* MnNi2 in C2/m: r2SCAN density of states within about 0.4 eV of the Fermi level 1.004 states/eV per atom, largest spin moment on one atom 3.628 μB